First-principles data

When one Pt atom on a free-standing 1H-WSe₂ monolayer with a top-bottom Se vacancy pair at the closest possible separation is calculated with HSE06+rVV10 on r²SCAN+rVV10 geometries (remark: the same calculation in r2SCAN+rVV10 missed its lab check), the −ΔE_ads at the most stable site, relative to the free atom is 5.43 eV and the most favourable site energy, adatom on the perfect sheet taken as zero is -2.85 eV. When the reaction O-H* + TiCl4 → O-TiCl3* + HCl on Cu₂O(100) with 5.6 bridging OH/nm² (model of native copper oxide) (supercell area 1.43 nm², p_gas = 10 Pa) is calculated with transition-state theory on optB88-vdW//r²SCAN+rVV10 (remark: r2SCAN+rVV10 missed its lab check on sticking probabilities; with estimated vibrations), the log10 of the reaction probability at 250 °C is 0.0. When the gas-phase dissociation Zr(NMe2)(OH)3 → Zr(OH)3 + NMe2 is calculated with B2GP-PLYP-D3(BJ)//ωB97X-D3(BJ) (remark: not checked against measurements), the dissociation energy at 0 K is 3.74 eV. We ran HSE06 hybrid DFT on the point defect W_Sn in rutile SnO₂ (P4₂/mnm, tetragonal) (remark: a further charge may be stable) and found that its most positive stable charge is 2 e and its lowest stable net charge is 0.00 e. We ran r2SCAN meta-GGA on an O atom (bonded to 1 Ga and 2 Zn; 3.00 Å from the defect) at an O vacancy holding two H (charge +2; as one H on metal and a hydroxyl; the missing O was bonded to 3 Ga; nearest metals Ga at 1.6 Å, Ga at 2.0 Å, Ga at 2.3 Å, Zn at 3.1 Å and Ga at 3.2 Å) in amorphous Ga-Zn-O with Ga:Zn = 2:1 (remark: such values missed their lab check; a learned potential made the glass) and found that its C_Q(¹⁷O) is 5.60 MHz and its electric-field-gradient (EFG) asymmetry η is 0.47. We ran harmonic transition-state theory on RPBE//rev-vdW-DF2 on *CH₂OH → *HCHO + *H on Al₃Ta(110) (Al-terminated) and found that its decadic logarithm of the forward rate coefficient in s⁻¹ at 200 °C is 7.0, its decadic logarithm of the forward rate coefficient in s⁻¹ at 300 °C is 8.0 and its decadic logarithm of the forward rate coefficient in s⁻¹ at 400 °C is 8.7. When the reaction Co(CO)* + CO(g) → Co(CO)2* at a top Co atom (originally bonded to 5 Cl) on CoCl2(10-14) (1.49 nm² cell) is calculated with RPBE//r²SCAN+rVV10 (remark: not checked against measurements; another spin state is close in energy), the reaction energy of the ligand's uptake is -0.66 eV. When the reaction [C2H2N3]* + Mo(CO)6 → [C2H2N3]Mo(CO)5* + CO at a full inhibitor layer of 1,2,4-triazole (bound by triazole + NH2* → C2H2N3* + NH3; 3.4 per nm²) on a-Si₃N₄ slab terminated by NH₂ (4.3 nm⁻²) and NH (4.3 nm⁻²) (supercell area 1.16 nm², p_gas = 10 Pa) is calculated with transition-state theory on optB88-vdW//r²SCAN+rVV10 (remark: not checked against measurements; its edge-sharing tetrahedra may be unusually reactive; one patch of a glass that a learned potential made; the slab has a lower form; with estimated vibrations), the log10 of the site-normalized net reaction rate in s⁻¹ at 150 °C, with competing channels neglected is -5.9, the log10 of the site-normalized net reaction rate in s⁻¹ at 250 °C, with competing channels neglected is -4.7 and the log10 of the site-normalized net reaction rate in s⁻¹ at 350 °C, with competing channels neglected is -3.9. When an O atom (bonded to 3 In and 1 Zn at 1.98 to 2.26 Å) in amorphous In-Ga-Zn oxide (In:Ga:Zn = 2:2:1) (defect-free, quenched sample 2) is calculated with r²SCAN with semicore states (remark: such values missed their lab check; a learned potential made the glass), the C_Q(¹⁷O) is 2.85 MHz. When the reaction Mg (adatom) + Ga (top layer) → Mg (top layer) + Ga (adatom) (an adatom's exchange into the top layer) on unpassivated clean GaN(101̄0) surface (periodic surface cell, 1.32 nm²) is calculated with r²SCAN+rVV10 (remark: not checked against measurements), the reaction energy (ΔE_rxn) is -0.97 eV. We ran r²SCAN-D4/SMD//B3LYP-D4 on the aqueous cleavage of the Si-O bond of Si(NH2)2(OH)-OSiH3 (a cluster model of silicon oxynitride) by HF (3 further explicit waters, etchant at 1 mol/L, associative path) (remark: this method missed its lab check; the change with temperature is unreliable; probably overstates the barrier, as another protonated group would leave first) and found that its log₁₀(k_TST/s⁻¹) per bond (80 °C, [etchant] = 1 M) is 3.3. When a surface Al atom (bonded to 5 O; 1.5 Å below the adsorbate-free surface's top heavy atom) beside reacted BCl3 (split into BCl2 (on Al and O) and Cl (on Al)) on bare α-Al2O3(0001) (coverage 0.73 per nm²) is calculated with r²SCAN ΔSCF on r²SCAN+rVV10 geometries (remark: its lab check passed, but had no case like this; its calibration, in a metal, may not carry over; other products may be lower), the Al 2p3/2 XPS binding energy referred to the vacuum level of the surface before adsorption and calibrated to a single measured peak is 78.98 eV. When the reaction SiH2* → SiH* + H* (decomposition of an adsorbed fragment; the group's H moves to a surface Ge atom that is two bonds from its site) bridging the two atoms of one dimer (Ge and Ge) on otherwise clean Ge(001)-2×1 at ε∥ = +1.5% (periodic surface cell, 2.64 nm²) is calculated with transition-state theory on r²SCAN+rVV10 (remark: this method missed its lab check on barriers), the common logarithm of the reaction rate constant over the barrier (s⁻¹) at T = 300 °C is 1.6, the common logarithm of the reaction rate constant over the barrier (s⁻¹) at T = 400 °C is 3.3 and the common logarithm of the reaction rate constant over the barrier (s⁻¹) at T = 500 °C is 4.6. We ran r2SCAN meta-GGA on a Ga atom (bonded to 4 O; to 5 O without the defect; 3.41 Å from the defect) at interstitial H (charge -1; as a hydroxyl; nearest metals Ga at 2.4 Å, Zn at 2.5 Å, In at 3.1 Å, Ga at 3.4 Å and Zn at 3.7 Å) in non-crystalline In–Ga–Zn oxide with [In]:[Ga]:[Zn] = 1:3:2 (remark: not checked against measurements; a learned potential made the glass; it may ionize in a larger cell; metals trap two of the electrons, and in HSE06 such forms are almost never as stable as charge +1; without the cell's charged background, about 0.2 eV higher per unit of positive charge; with the core hole its sign may differ) and found that its initial-state gallium 1s core-electron binding energy minus its mean value in the film without defects is -0.04 eV and its change in the atom's initial-state Ga 1s binding energy on introducing the defect is -0.19 eV. When the gas-phase reaction PH2Br → PH + HBr is calculated with transition-state theory on ωB97M-V (remark: not checked against measurements; the products need a change of spin), the log10 of the high-pressure-limit unimolecular rate constant k∞ in s⁻¹ at 200 °C is -18.1, the log10 of the high-pressure-limit unimolecular rate constant k∞ in s⁻¹ at 300 °C is -12.4 and the log10 of the high-pressure-limit unimolecular rate constant k∞ in s⁻¹ at 400 °C is -8.4. When a slab model of the orthorhombic Pca21 ZrO₂ (011) surface (free-standing, 8 cation layers) (polar axis c, with 1 × (O²⁻ added on the positive face and O²⁻ taken off on the negative face) per 38 Å² cell) is calculated with one-shot HSE06 on r²SCAN+rVV10 orbitals and geometries (remark: not checked against measurements), the relative energy of the parent bulk polymorph, referenced to bulk monoclinic P21/c is 62.4 meV per cation. We ran PBEsol + Boltzmann transport on MnP-type RhSi(010) with one adsorbed F atom per cell (142 Å² surface cell) (remark: the same calculation in r2SCAN missed its lab check on pure metals) and found that its diffusivity of surface scattering, 1 - p (0 if perfectly specular) is 0.751, its Δρ·d per surface, thick-film limit, averaged over current directions is 143.90 μΩ cm nm, its surface-scattering contribution to the resistivity–thickness product per surface, thick-film limit, current along [100] is 238.25 μΩ cm nm, its surface-scattering contribution to the resistivity–thickness product per surface, thick-film limit, current along [001] is 49.56 μΩ cm nm, its diffuse surface scattering cross section per defect is 2.5 Å² and its rise in ρd above the clean-surface value, normalised to one defect per nm² is 4.86 μΩ cm nm. When a free-standing (112) film of 8 cation layers cut from tetragonal (P42/nmc) Hf0.5Zr0.5O2 (indexed on a 3.6 × 3.6 × 5.2 Å cell, Hf and Zr in alternate planes, bare) is calculated with r²SCAN on r²SCAN+rVV10 geometries (remark: not checked against measurements; the film left that phase as it relaxed, and what it became depends on the search), the slab energy in excess of the bulk crystal divided by the total area of both surfaces is 1.525 J/m2, the ΔE vs. bulk monoclinic (P21/c) is 550.3 meV per cation and the magnitude of the vacuum-level step across the film is 0.00 eV. We ran DFT (PBEsol) on Cl substituting for Rh at the Σ5 (310)[001] symmetric tilt grain boundary in RhAl with the CsCl structure (Γ = 1/0.84 atoms/nm²) (remark: not checked against measurements) and found that its change in Griffith work of interfacial separation per solute atom (Rice-Wang, negative if embrittling), solute at the energetically preferred site on either fracture surface is -4.05 eV. When Br loss from SiBr₂Cl₂* to give SiBrCl₂* and Br* on Si-terminated C49-TiSi₂(021) (a axis shortest, b axis longest) is calculated with harmonic transition-state theory on RPBE//rev-vdW-DF2 (remark: the saddle is mainly another motion than the bond's breaking), the 300 °C reverse rate constant per site at unit coverages, log10(k/s⁻¹) is -2.5 and the log10 γ at 300 °C, γ = reaction probability per gas-surface collision is -15.0. When substitutional Al at the In site with added H near the interface between amorphous Al₂O₃ and bixbyite In₂O₃(001) (in bixbyite In₂O₃, 6.6 Å from interface 1) is calculated with HSE06 hybrid DFT (remark: one site in one model; its depth differs with its charge; this method missed its lab check), the thermodynamic charge transition level ε(+3/+1) above the valence-band maximum of bixbyite In₂O₃ is 0.78 eV. We ran r²SCAN + spin-orbit coupling on I (Immm, orthorhombic) (r2SCAN-optimized geometry with lattice parameters a < b < c) (remark: without dispersion, so weakly bound layers or chains may lie too far apart; the lattice has imaginary phonons at 295 K in one or more functionals) and found that its ballistic conductance per unit area across the (001) plane is 0.0468 ×10¹⁵ S/m², its ballistic conductance per unit area across the (100) plane is 0.738 ×10¹⁵ S/m², its ballistic conductance per unit area across the (010) plane is 0.300 ×10¹⁵ S/m², its ballistic conductance per unit area across the (110) plane is 0.632 ×10¹⁵ S/m², its ballistic conductance per unit area across the (101) plane is 0.689 ×10¹⁵ S/m² and its ballistic conductance per unit area across the (011) plane is 0.270 ×10¹⁵ S/m². We ran PBE0-D3(BJ)//ωB97X-D3(BJ) on the gas-phase formation of AlHCl₂ and Al(CH₃)₂Cl from AlCl₃ and AlH(CH₃)₂ via ligand exchange (remark: not checked against measurements) and found that its enthalpy of reaction at 298 K is -27.9 kJ/mol. When the gas-phase reaction PtCl2(cod) → PtCl(cod) + Cl (cod: 1,5-cyclooctadiene) is calculated with ωB97M(2)//PBE0-D3(BJ) (remark: not checked against measurements), the reaction enthalpy for bond cleavage at 298 K is 362.4 kJ/mol.